Relaxed structures from a DFT study of the reaction Si-C + HCl → Si-Cl + H-C of one molecule with one Si-C bond in amorphous silicon oxycarbide with 9% C and no H (modelled as Si42C10O64)

They can include metastable forms, forms that only their symmetry keeps from distorting, and reference structures, such as a clean host or a free molecule. Many lattices were held, and may come from another functional. Learned potentials proposed many of the starting structures, and made any amorphous part.

A cell of the film with the gas or its products, at a minimum along the reaction's path (10 C, 1 Cl, 1 H, 64 O and 42 Si atoms), relaxed in r2SCAN+rVV10:
118
Lattice="12.1767 0.158 0.2167 0.1586 11.6059 -0.4266 0.2166 -0.4225 12.1184" pbc="T T T"
Si 0.923 10.479 -0.326
Si 2.351 4.07 0.06
O 7.309 9.28 0.225
Si 4.469 5.999 0.26
C 3.683 2.822 0.541
Si 11.936 5.127 0.542
C 4.918 7.811 0.544
Si 3.173 8.622 0.656
Si 5.417 3.303 0.904
O 6.377 1.969 1.007
O 3.614 0.175 1.056
C 1.715 7.505 1.096
Si 9.396 2.692 1.238
O 10.868 6.09 1.202
O 0.639 10.147 1.237
C 11.346 2.606 1.396
H 11.191 3.694 1.365
C 8.388 4.465 1.373
C 1.168 4.492 1.509
O 7.362 11.388 1.515
Si 7.673 9.851 1.672
Si 3.206 1.556 1.797
O 3.736 5.693 1.783
O 3.219 9.674 1.881
Si 9.572 5.684 2.031
Si 0.594 8.709 1.971
Si 2.152 6.031 2.201
O 11.271 8.321 2.222
O 9.191 9.76 2.182
Si 7.185 1.323 2.289
O 1.665 1.724 2.253
Si 5.728 7.712 2.324
Si 0.526 2.866 2.41
O 5.718 3.867 2.429
O 8.949 7.113 2.425
O 8.672 1.923 2.477
O 6.403 6.275 2.572
O 6.851 8.845 2.623
Si 7.027 4.769 2.709
Si 9.806 8.43 2.834
O 5.261 10.827 3.066
O 3.996 1.597 3.211
Si 4.083 9.726 3.226
O 10.201 4.911 3.328
O 4.601 8.189 3.425
O 0.99 8.852 3.538
O 6.51 1.449 3.765
O 1.952 6.473 3.787
Si 5.093 0.753 4.045
O 0.132 2.969 3.984
O 7.714 4.535 4.169
O 9.79 8.428 4.441
O 3.16 10.315 4.378
Si 9.277 4.599 4.634
Si 1.137 7.666 4.634
O 9.831 3.191 5.224
O 11.901 7.144 5.269
Si 10.306 7.343 5.523
Si 3.478 11.438 5.505
O 4.703 0.617 5.62
Si 11.429 2.999 5.555
O 9.518 5.911 5.554
O 2.132 0.917 5.854
O 1.746 8.413 5.968
O 11.771 1.647 6.398
O 11.73 4.242 6.542
O 3.369 10.511 6.833
Si 0.911 0.879 6.923
O 9.966 7.998 6.94
O 0.823 10.894 6.858
Si 1.944 9.69 6.989
Si 11.139 4.524 8.029
O 1.488 1.76 8.166
O 9.603 3.956 8.243
O 11.295 6.114 8.232
Si 10.361 7.414 8.382
O 1.972 9.141 8.495
O 2.469 4.345 8.748
O 6.954 3.171 8.942
O 12.134 3.794 9.041
Si 1.44 3.098 9.123
O 5.038 4.952 9.133
O 11.109 8.666 9.073
Si 8.568 3.172 9.239
O 9.066 6.894 9.201
O 3.47 7.015 9.151
O 9.161 1.667 9.448
Si 3.51 5.385 9.486
Si 2.495 8.238 9.7
O 4.596 2.508 9.935
Si 5.721 3.696 9.911
O 9.845 10.848 10.049
O 6.935 7.81 10.248
O 1.284 7.382 10.337
Si 10.644 9.469 10.394
O 3.724 0.16 10.609
Si 9.878 0.839 10.649
O 8.492 3.94 10.639
Si 8.484 7.393 10.623
O 11.488 1.088 10.698
Si 3.549 1.74 10.921
C 1.787 2.486 10.863
O 9.625 8.452 11.141
O 5.464 9.846 11.104
O 0.57 5.325 11.197
O 11.965 9.796 11.238
Cl 10.857 3.775 11.332
C 3.212 5.26 11.311
C 2.813 9.258 11.266
Si 4.051 10.608 11.306
Si 1.727 6.374 11.527
Si 6.188 8.466 11.533
Si 0.373 1.417 11.625
O 8.314 6.231 11.747
C 6.028 4.268 11.782
Si 7.857 4.672 11.913
O 9.231 1.367 12.046
O 1.148 0.049 12.073

A cell of the film after the reaction (10 C, 1 Cl, 1 H, 64 O and 42 Si atoms), relaxed in r2SCAN+rVV10:
118
Lattice="12.1767 0.158 0.2167 0.1586 11.6059 -0.4266 0.2166 -0.4225 12.1184" pbc="T T T"
Si 0.942 10.429 -0.351
Si 2.328 4.056 0.051
O 7.304 9.289 0.223
Si 4.46 5.989 0.252
C 3.681 2.83 0.535
C 4.919 7.798 0.543
Si 11.926 5.188 0.626
Si 3.178 8.603 0.647
Si 5.42 3.306 0.898
O 6.386 1.981 0.989
O 3.593 0.177 1.051
C 1.705 7.497 1.088
Si 9.474 2.752 1.218
O 10.83 6.162 1.202
O 0.649 10.145 1.222
C 11.361 2.305 1.441
C 8.384 4.5 1.376
C 1.133 4.494 1.513
O 7.407 11.412 1.493
Si 7.677 9.869 1.665
Si 3.202 1.567 1.791
O 3.714 5.676 1.772
H 11.291 1.301 1.913
O 3.221 9.667 1.863
Si 9.554 5.715 2.046
Si 0.603 8.715 1.974
O 1.665 1.763 2.239
Si 2.142 6.031 2.201
O 9.194 9.772 2.183
Si 7.228 1.352 2.261
Si 5.73 7.723 2.327
O 11.277 8.345 2.268
O 8.7 1.978 2.449
Si 0.487 2.887 2.357
O 5.721 3.876 2.421
O 8.94 7.135 2.484
O 6.392 6.285 2.592
O 6.851 8.861 2.614
Si 7.028 4.781 2.709
Si 9.804 8.456 2.864
O 5.269 10.841 3.029
O 4.004 1.608 3.198
Si 4.085 9.749 3.206
O 10.212 4.915 3.312
O 4.601 8.211 3.423
O 1.031 8.861 3.534
O 6.533 1.461 3.734
O 1.944 6.466 3.785
Si 5.117 0.767 4.016
O 12.28 3.14 4.159
O 7.726 4.548 4.167
O 3.164 10.362 4.349
O 9.791 8.474 4.471
Si 9.291 4.61 4.624
Si 1.155 7.675 4.633
O 9.843 3.211 5.231
O 11.909 7.184 5.28
Si 11.44 2.987 5.537
O 9.547 5.925 5.538
Si 10.311 7.369 5.531
O 4.738 0.626 5.595
Si 3.351 -0.146 5.922
O 2.175 0.953 5.889
O 1.794 8.408 5.957
O 11.782 1.602 6.327
O 11.774 4.177 6.585
O 3.41 10.51 6.811
O 0.858 10.883 6.831
Si 0.911 0.874 6.903
O 9.947 8 6.953
Si 1.987 9.689 6.973
Si 11.137 4.509 8.043
O 1.399 1.774 8.167
O 9.596 3.955 8.23
O 11.29 6.105 8.203
Si 10.357 7.402 8.384
O 2.007 9.139 8.481
O 2.425 4.323 8.756
O 6.979 3.185 8.995
O 12.069 3.814 9.146
O 5.014 4.921 9.12
O 3.462 6.982 9.124
O 11.107 8.651 9.078
Si 1.387 3.086 9.153
O 9.069 6.875 9.211
Si 8.594 3.181 9.265
O 9.182 1.672 9.456
Si 3.487 5.356 9.474
Si 2.506 8.212 9.68
O 4.599 2.493 9.934
Si 5.714 3.688 9.92
O 9.834 10.837 10.061
O 6.929 7.821 10.241
O 1.282 7.36 10.309
Si 10.638 9.459 10.395
O 3.736 0.151 10.603
Si 8.475 7.396 10.621
Si 9.882 0.828 10.659
O 11.499 1.047 10.687
O 8.592 3.97 10.661
Si 3.548 1.729 10.919
C 1.774 2.457 10.875
O 9.618 8.447 11.143
O 5.46 9.847 11.118
O 0.526 5.326 11.225
O 11.961 9.768 11.242
C 3.193 5.245 11.304
C 2.828 9.218 11.252
Si 4.041 10.601 11.306
Si 1.711 6.364 11.513
Si 6.185 8.466 11.534
Si 0.382 1.334 11.641
Cl 10.929 3.642 11.551
C 6.035 4.267 11.77
O 8.29 6.249 11.755
Si 7.867 4.682 11.91
O 1.226 -0.021 11.991
O 9.247 1.392 12.045

A cell of the film with the gas or its products, at a minimum along the reaction's path (10 C, 1 Cl, 1 H, 64 O and 42 Si atoms), relaxed in r2SCAN+rVV10:
118
Lattice="12.1767 0.158 0.2167 0.1586 11.6059 -0.4266 0.2166 -0.4225 12.1184" pbc="T T T"
Si 0.802 10.399 -0.228
O 0.742 0.397 0.037
Si 2.365 3.99 0.187
O 7.167 9.461 0.225
Si 4.464 5.958 0.33
C 3.707 2.735 0.613
C 4.888 7.781 0.574
Si 3.095 8.534 0.7
Si 11.922 4.771 0.896
Si 5.439 3.231 0.985
O 3.465 0.081 1.074
O 6.434 1.92 1.109
O 10.738 5.837 1.078
C 11.381 2.99 1.188
C 1.677 7.387 1.167
Si 9.433 2.81 1.282
O 0.52 10.036 1.325
C 8.324 4.441 1.448
C 1.279 4.472 1.741
Si 7.703 9.831 1.679
O 7.562 11.395 1.737
Si 3.141 1.475 1.841
O 3.791 5.688 1.876
O 3.143 9.575 1.944
Si 0.558 8.587 2.045
Si 9.534 5.603 2.082
O 9.252 9.61 2.069
O 1.575 1.679 2.244
Si 2.214 5.994 2.336
O 11.28 8.074 2.287
Si 7.278 1.339 2.406
Si 0.514 2.902 2.449
Si 5.734 7.688 2.35
O 8.767 1.989 2.545
O 5.692 3.822 2.508
O 8.926 7.025 2.476
O 6.386 6.246 2.628
O 6.893 8.796 2.612
Si 6.991 4.741 2.781
Si 9.806 8.327 2.845
O 5.234 10.791 3.042
O 3.931 1.507 3.256
Si 4.061 9.685 3.252
O 10.19 4.862 3.384
O 4.633 8.173 3.466
O 0.929 8.806 3.609
O 6.482 1.444 3.83
O 2.004 6.487 3.901
Si 5.072 0.703 4.08
O 12.198 3.029 4.218
O 7.702 4.503 4.231
O 3.157 10.246 4.436
O 9.778 8.398 4.454
Si 9.262 4.571 4.7
Si 1.12 7.636 4.716
O 9.818 3.192 5.346
O 11.885 7.088 5.321
Si 11.411 2.932 5.64
O 9.508 5.891 5.601
Si 10.292 7.322 5.552
Si 3.465 11.343 5.59
O 4.689 0.512 5.657
Cl 3.478 3.981 5.662
O 2.128 0.834 5.999
O 1.689 8.384 6.055
O 11.745 1.539 6.418
O 11.795 4.098 6.71
H 2.975 4.056 6.847
O 3.331 10.409 6.923
Si 0.866 0.823 7.017
O 9.947 7.981 6.967
O 0.793 10.852 7.011
Si 1.891 9.623 7.114
O 1.337 1.789 8.243
Si 11.142 4.493 8.153
O 9.592 3.974 8.304
O 11.291 6.098 8.259
Si 10.328 7.383 8.407
O 1.844 9.001 8.598
O 2.372 4.287 8.835
O 11.03 8.65 9.117
O 7.045 3.3 9.181
O 4.958 4.877 9.224
O 9.027 6.844 9.215
Si 1.323 3.062 9.28
O 11.994 3.81 9.341
O 3.352 6.92 9.272
Si 8.659 3.221 9.403
O 9.136 1.668 9.507
Si 3.435 5.301 9.603
Si 2.306 8.079 9.823
O 4.649 2.418 10.014
Si 5.704 3.675 10.035
O 9.878 10.895 10.133
O 6.874 7.799 10.276
Si 10.564 9.452 10.439
O 1.139 7.117 10.451
O 3.606 0.097 10.637
Si 8.413 7.359 10.616
Si 9.886 0.89 10.713
O 11.47 1.263 10.712
O 8.859 3.932 10.845
Si 3.554 1.68 10.98
C 1.808 2.416 10.967
O 9.488 8.468 11.144
O 5.296 9.766 11.052
C 2.658 9.158 11.332
O 11.88 9.664 11.315
Si 3.894 10.519 11.313
O 0.506 4.889 11.422
C 3.172 5.152 11.423
Si 6.109 8.465 11.548
Si 0.362 1.42 11.689
Si 1.567 6.112 11.659
C 6.055 4.214 11.848
O 8.233 6.232 11.771
Si 7.905 4.643 11.968
O 9.281 1.437 12.117

A cell of the film with the gas or its products, at a minimum along the reaction's path (10 C, 1 Cl, 1 H, 64 O and 42 Si atoms), relaxed in r2SCAN+rVV10:
118
Lattice="12.1767 0.158 0.2167 0.1586 11.6059 -0.4266 0.2166 -0.4225 12.1184" pbc="T T T"
Si 0.802 10.409 -0.218
O 0.743 0.408 0.051
Si 2.365 4.003 0.194
O 7.169 9.477 0.235
Si 4.464 5.969 0.34
C 3.705 2.745 0.624
C 4.89 7.794 0.586
Si 3.097 8.545 0.709
Si 11.922 4.784 0.901
Si 5.438 3.24 0.993
O 3.466 0.092 1.08
O 6.434 1.927 1.117
O 10.736 5.847 1.083
C 11.382 3.002 1.193
C 1.68 7.398 1.178
Si 9.436 2.821 1.288
O 0.519 10.044 1.334
C 8.323 4.45 1.456
C 1.276 4.485 1.749
Si 7.706 9.84 1.69
Si 3.14 1.485 1.848
O 7.565 11.404 1.755
O 3.795 5.701 1.888
O 3.147 9.588 1.953
Si 9.534 5.611 2.089
Si 0.56 8.595 2.054
O 9.255 9.617 2.078
O 1.577 1.691 2.261
Si 2.218 6.002 2.345
O 11.283 8.08 2.299
Si 7.283 1.35 2.411
Si 5.734 7.697 2.361
Si 0.513 2.916 2.455
O 5.693 3.829 2.515
O 8.927 7.032 2.487
O 8.771 2 2.552
O 6.386 6.256 2.641
O 6.895 8.804 2.62
Si 6.989 4.75 2.789
Si 9.809 8.334 2.855
O 5.247 10.792 3.064
O 3.93 1.497 3.263
Si 4.063 9.696 3.261
O 10.189 4.866 3.39
O 4.635 8.185 3.48
O 0.932 8.818 3.619
O 6.488 1.459 3.837
O 2.018 6.505 3.911
Si 5.085 0.709 4.08
O 12.187 3.032 4.221
O 7.7 4.512 4.24
O 3.157 10.274 4.44
O 9.783 8.405 4.465
Si 9.261 4.577 4.706
Si 1.126 7.647 4.724
O 9.811 3.193 5.35
O 11.892 7.101 5.333
Cl 3.058 3.915 5.351
H 2.82 2.666 5.582
Si 11.404 2.94 5.645
O 9.514 5.897 5.605
Si 10.298 7.328 5.561
Si 3.484 11.352 5.603
O 4.696 0.539 5.662
O 2.163 0.877 6.029
O 1.707 8.393 6.06
O 11.761 1.545 6.413
O 11.778 4.102 6.719
O 3.347 10.418 6.93
Si 0.871 0.841 7.034
O 9.949 7.987 6.976
O 0.816 10.863 6.996
Si 1.905 9.628 7.119
Si 11.134 4.497 8.164
O 1.333 1.798 8.262
O 9.581 3.982 8.311
O 11.285 6.102 8.271
Si 10.327 7.389 8.417
O 1.851 9.017 8.606
O 2.347 4.314 8.875
O 11.029 8.657 9.127
O 7.04 3.304 9.191
O 4.954 4.886 9.233
O 9.023 6.855 9.223
Si 1.321 3.085 9.292
O 3.357 6.934 9.283
Si 8.653 3.227 9.412
O 11.979 3.806 9.352
O 9.134 1.674 9.517
Si 3.429 5.31 9.606
Si 2.31 8.089 9.832
O 4.648 2.426 10.03
Si 5.699 3.686 10.044
O 9.874 10.901 10.143
O 6.874 7.812 10.287
Si 10.563 9.459 10.449
O 1.141 7.131 10.46
O 3.603 0.108 10.644
Si 8.412 7.368 10.626
Si 9.885 0.896 10.723
O 11.469 1.263 10.722
O 8.854 3.939 10.853
Si 3.549 1.691 10.991
C 1.804 2.426 10.979
O 5.297 9.779 11.059
O 9.491 8.473 11.157
C 2.659 9.17 11.341
O 11.881 9.676 11.322
Si 3.894 10.531 11.32
O 0.506 4.904 11.428
C 3.176 5.166 11.434
Si 6.11 8.479 11.559
Si 0.362 1.429 11.697
Si 1.571 6.124 11.666
O 8.231 6.24 11.781
C 6.054 4.224 11.858
Si 7.902 4.651 11.976
O 9.28 1.445 12.127

A cell of the film after the reaction (10 C, 1 Cl, 1 H, 64 O and 42 Si atoms), relaxed in r2SCAN+rVV10:
118
Lattice="12.1767 0.158 0.2167 0.1586 11.6059 -0.4266 0.2166 -0.4225 12.1184" pbc="T T T"
Si 0.82 10.463 -0.348
Si 2.37 3.923 0.02
C 3.784 2.731 0.333
Si 4.452 5.986 0.307
O 7.255 9.245 0.262
C 4.849 7.788 0.585
Si 3.067 8.541 0.639
Si 5.489 3.322 0.878
Si 11.92 4.779 0.853
O 3.46 0.074 1.006
O 6.44 1.993 1.028
O 10.793 5.883 1.124
C 1.645 7.392 1.09
C 11.309 3.013 1.179
O 0.529 10.064 1.195
Si 9.382 2.842 1.256
C 8.345 4.498 1.458
O 7.397 11.398 1.527
Si 3.165 1.52 1.649
C 1.307 4.439 1.637
Si 7.638 9.845 1.688
O 3.776 5.69 1.842
Si 0.533 8.622 1.936
O 3.071 9.597 1.869
O 1.607 1.716 2.099
Si 9.554 5.669 2.088
O 11.218 8.201 2.166
O 9.17 9.737 2.156
Si 7.237 1.337 2.307
Si 2.186 5.979 2.252
Si 0.519 2.906 2.373
O 5.688 3.878 2.426
O 8.908 7.101 2.405
Si 5.661 7.735 2.389
O 8.732 1.956 2.483
O 6.351 6.312 2.693
O 6.796 8.873 2.662
Si 6.972 4.802 2.761
Si 9.775 8.406 2.804
O 5.13 10.849 2.967
O 3.96 1.632 3.063
Si 3.949 9.759 3.196
O 10.184 4.968 3.416
O 4.522 8.248 3.462
O 0.903 8.802 3.507
O 6.464 1.434 3.742
O 1.949 6.461 3.823
Si 5.01 0.773 3.958
O 12.204 3.016 4.142
O 7.678 4.536 4.212
O 3.017 10.412 4.317
O 9.767 8.428 4.407
Si 1.086 7.639 4.623
Si 9.233 4.628 4.698
O 9.807 3.238 5.297
O 11.849 7.117 5.261
O 4.587 0.642 5.53
Si 10.261 7.364 5.516
Si 11.397 2.943 5.561
O 9.461 5.94 5.618
Si 3.227 -0.154 5.94
O 1.687 8.4 5.941
O 2.071 0.96 6.05
O 11.661 1.516 6.299
O 11.843 4.111 6.614
O 3.318 10.439 6.795
O 9.899 8.077 6.901
O 0.772 10.844 6.94
Si 0.745 0.841 6.984
Si 1.895 9.628 7.011
Si 11.185 4.627 8.017
O 11.343 6.235 8.066
O 0.984 1.831 8.235
O 9.648 4.119 8.178
Si 10.35 7.483 8.322
O 1.917 8.966 8.483
Cl 3.792 1.905 8.671
O 2.226 4.371 8.822
O 7.234 3.805 9.034
O 11.039 8.77 9.006
Si 1.179 3.136 9.22
O 4.857 4.609 9.243
O 3.419 6.872 9.231
O 9.109 6.899 9.189
Si 8.774 3.419 9.336
O 11.904 3.994 9.303
O 9.075 1.816 9.431
Si 3.397 5.24 9.568
Si 2.362 8.055 9.729
O 9.785 10.979 10.026
Si 5.988 3.786 10.062
O 6.903 7.714 10.28
Si 10.557 9.573 10.322
O 5.849 2.159 10.402
O 1.173 7.123 10.366
O 3.953 0.006 10.597
Si 9.762 0.977 10.641
Si 8.489 7.41 10.595
O 11.347 1.292 10.678
H 2.143 1.573 10.662
Si 4.365 1.555 10.661
C 1.559 2.469 10.918
O 8.963 3.993 10.851
O 9.52 8.581 11.061
O 5.407 9.711 11.139
C 2.689 9.175 11.231
O 11.893 9.783 11.17
Si 3.997 10.461 11.294
O 0.469 4.907 11.37
C 3.16 5.141 11.382
Si 1.556 6.109 11.586
Si 6.156 8.363 11.576
O 8.421 6.292 11.764
Si 12.373 1.619 11.889
C 6.136 4.395 11.853
Si 8.006 4.736 11.969
O 0.946 0.047 12.055
O 9.192 1.509 12.066

A cell of the film with the gas or its products, at a minimum along the reaction's path (10 C, 1 Cl, 1 H, 64 O and 42 Si atoms), relaxed in r2SCAN+rVV10:
118
Lattice="11.5211 0.0333 0.2848 0.0338 11.5168 0.5109 0.2905 0.5199 11.7174" pbc="T T T"
O 0.389 8.762 0.481
Si 11.084 0.763 0.599
Si 7.917 7.375 0.666
O 4.891 2.617 0.839
C 4.345 5.47 0.887
O 9.76 1.355 1.351
O 1.64 4.449 1.423
Si 0.428 3.327 1.502
O 7.014 4.448 1.524
O 11.355 6.439 1.517
O 2.721 1.23 1.583
O 6.633 7.033 1.609
Si 9.982 5.578 1.653
O 8.71 8.404 1.664
Si 5.922 5.636 1.898
O 10.485 4.081 1.986
Si 0.559 9.264 2.001
Si 3.999 2.113 2.09
Si 2.977 5.098 2.147
C 0.27 11.098 2.151
O 7.424 1.41 2.338
Si 1.493 0.633 2.513
O 2.005 8.839 2.567
Si 8.932 1.034 2.678
O 9.254 6.22 2.947
O 4.888 1.087 2.975
C 0.762 2.292 3.072
O 2.621 6.415 3.074
Si 9.187 7.852 3.129
C 3.592 3.626 3.159
Si 6.332 1.554 3.506
O 5.578 5.537 3.476
C 10.756 8.665 3.607
O 9.072 10.966 3.573
Si 2.481 7.889 3.789
Si 10.582 10.471 3.822
O 6.302 3.089 3.937
O 9.55 1.72 4.012
Si 2.102 3.163 4.092
Si 5.104 4.13 4.146
O 2.182 11.185 4.18
O 8.111 8.018 4.314
O 3.907 8.518 4.287
Si 10.903 2.348 4.62
O 6.821 0.699 4.749
O 1.414 4.526 4.68
O 10.443 3.84 5.089
O 2.57 2.162 5.296
Si 11.19 7.984 5.325
C 1.414 8.409 5.339
Si 1.349 10.325 5.307
O 11.299 10.812 5.255
O 11.024 6.367 5.406
Si 11.514 4.87 5.705
O 3.581 6.432 5.7
O 5.879 7.634 5.673
Si 4.316 7.906 5.73
Si 7.357 8.214 5.702
O 5.039 4.274 5.752
O 11.573 1.701 5.988
O 7.299 9.791 5.99
Si 1.557 1.337 6.26
O 4.912 10.873 6.381
Si 6.512 11.132 6.362
O 10.304 8.569 6.601
Si 4.158 5.245 6.658
C 1.915 11.041 6.88
O 0.263 4.535 6.994
O 8.053 7.479 6.968
O 2.944 4.383 7.232
Si 1.838 8.041 7.198
C 3.644 8.595 7.375
Si 3.678 10.524 7.382
O 1.851 1.753 7.807
O 4.979 6.041 7.805
O 1.622 6.548 7.811
Si 9.227 8.229 7.778
O 7.102 11.677 7.757
Si 1.56 4.918 7.884
O 0.834 8.942 8.18
Si 0.891 10.551 8.382
Si 4.599 7.448 8.542
O 8.64 9.619 8.484
O 3.957 11.525 8.69
O 11.063 11.49 8.811
Si 2.645 0.775 8.874
O 9.76 7.276 8.969
O 5.933 8.248 9.002
Si 7.789 10.96 9.014
O 8.732 0.46 9.28
O 1.559 4.193 9.315
O 10.452 2.466 9.439
Si 10.295 0.844 9.488
O 1.735 10.992 9.719
H 9.413 9.422 9.847
O 10.662 5.024 9.949
O 3.867 6.933 9.895
O 6.58 10.543 10.026
O 2.841 1.772 10.111
Si 10.326 6.567 10.328
O 0.279 7.173 10.414
Si 6.19 9.024 10.41
Si 2.212 3.259 10.476
Si 10.534 3.567 10.654
O 3.604 4.09 10.81
O 6.5 4.706 10.886
Cl 10.166 9.529 10.903
O 10.912 0.528 10.962
O 7.544 8.45 11.035
O 9.01 3.663 11.349
O 4.923 8.732 11.398
C 0.601 2.97 11.537
Si 4.022 7.344 11.466
Si 4.997 4.446 11.596
Si 7.964 4.858 11.732
C 9.171 6.388 11.83
Si 0.909 7.72 11.79
O 2.496 7.564 11.916

A cell of the film after the reaction (10 C, 1 Cl, 1 H, 64 O and 42 Si atoms), relaxed in r2SCAN+rVV10:
118
Lattice="11.5211 0.0333 0.2848 0.0338 11.5168 0.5109 0.2905 0.5199 11.7174" pbc="T T T"
O 2.264 7.1 0.384
O 0.467 8.818 0.407
Si 11.056 0.806 0.563
O 4.819 2.612 0.821
Si 7.734 7.384 0.826
C 4.316 5.486 0.917
O 11.25 6.43 1.175
O 9.726 1.382 1.322
Si 0.402 3.373 1.512
O 1.599 4.509 1.463
O 2.69 1.277 1.564
O 6.837 4.353 1.648
Si 9.932 5.604 1.632
O 8.632 8.443 1.681
O 6.493 7.068 1.815
Si 0.61 9.321 1.928
O 10.464 4.126 2.004
Si 5.831 5.621 2.001
Si 3.97 2.13 2.101
C 0.282 11.151 2.097
Si 2.948 5.139 2.172
O 7.402 1.439 2.337
Si 1.475 0.676 2.496
O 2.049 8.918 2.549
Si 8.914 1.06 2.662
O 4.866 1.097 2.971
O 9.382 6.297 2.983
C 0.733 2.323 3.07
O 2.608 6.459 3.103
Si 9.216 7.919 3.116
C 3.565 3.641 3.173
Si 6.312 1.547 3.517
C 10.811 8.717 3.513
O 9.092 10.992 3.543
O 5.499 5.529 3.578
Si 2.518 7.956 3.766
Si 10.615 10.518 3.76
O 9.526 1.759 3.993
O 6.26 3.06 4.013
Si 2.068 3.192 4.09
O 2.208 11.241 4.148
Si 5.061 4.1 4.213
O 8.143 8.053 4.306
O 3.961 8.523 4.29
Si 10.874 2.385 4.614
O 6.837 0.665 4.724
O 1.387 4.561 4.674
O 10.415 3.887 5.069
Si 11.23 8.045 5.223
O 11.337 10.892 5.182
O 2.54 2.206 5.302
C 1.444 8.466 5.29
Si 1.371 10.382 5.27
O 11.04 6.436 5.401
Si 11.482 4.921 5.685
O 3.593 6.439 5.725
O 5.912 7.579 5.702
Si 4.354 7.9 5.736
Si 7.379 8.201 5.696
O 5.028 4.251 5.821
O 11.543 1.743 5.988
O 7.261 9.768 5.984
Si 1.53 1.374 6.257
O 10.281 8.762 6.361
O 4.934 10.926 6.422
Si 6.543 11.135 6.378
Si 4.151 5.252 6.693
O 8.138 7.495 6.938
C 1.918 11.084 6.858
O 0.22 4.555 6.975
Si 1.85 8.075 7.135
O 2.922 4.379 7.224
C 3.652 8.618 7.372
Si 3.683 10.564 7.389
Si 9.355 8.315 7.619
O 1.589 6.564 7.719
O 7.212 11.659 7.743
O 1.816 1.777 7.809
Si 1.539 4.926 7.834
O 4.926 6.039 7.873
O 0.819 8.983 8.098
Si 0.884 10.591 8.349
O 10.219 7.191 8.438
O 8.757 9.6 8.435
Si 4.565 7.465 8.583
O 3.943 11.569 8.7
O 11.071 11.544 8.82
Si 2.619 0.804 8.877
O 5.924 8.223 9.035
Si 7.901 10.898 8.991
O 8.77 0.436 9.308
O 1.49 4.223 9.28
Si 10.3 0.921 9.489
O 10.433 2.568 9.494
O 1.732 10.996 9.696
Si 10.915 6.92 9.864
O 3.814 6.997 9.947
O 6.648 10.515 9.971
O 2.781 1.813 10.111
O 10.689 5.308 10.13
O 0.884 7.183 10.18
Si 6.179 9.044 10.418
Si 2.157 3.308 10.462
Si 10.52 3.735 10.677
Cl 10.186 8.719 10.728
O 3.535 4.148 10.806
O 10.899 0.504 10.946
O 6.434 4.681 10.932
H 9.232 6.517 11.105
O 7.451 8.453 11.164
O 8.981 3.759 11.335
O 4.894 8.802 11.403
C 0.559 3.044 11.53
Si 4.03 7.396 11.518
Si 4.924 4.463 11.619
Si 1.013 7.785 11.694
Si 7.828 4.806 11.864
C 8.855 6.326 12.097
